DFT results

Compound & Symmetry & Case & Theory & Remark & ⁸⁹Y isotropic hyperfine coupling constant [MHz] & ⁸⁹Y uniaxial hyperfine constant (A∥ − a_iso)/2 [MHz] \\
\hline
cubic yttrium oxide & Ia-3, no. 206 & N_O defect, charge +3, spin 1, about C1 symmetry, nucleus: Y with 5 O at 2.15 to 2.30 Å and 1 N at 2.72 Å, 2.72 Å from the atom with the most spin & r2SCAN on HSE06 geometries & this charge is never the stable one; the isotropic part lacks core polarization & -1.55 & -1.05 \\
monoclinic hafnium oxide & P2_1/c, no. 14 & Y_Hf defect, charge 0, spin 1/2, about C1 symmetry, nucleus: Y with 7 O at 2.16 to 2.37 Å, part of the defect, 2.37 Å from the atom with the most spin & PBEsol on HSE06 geometries & a lower, rearranged state exists; the isotropic part lacks core polarization & 2.37 & -0.03 \\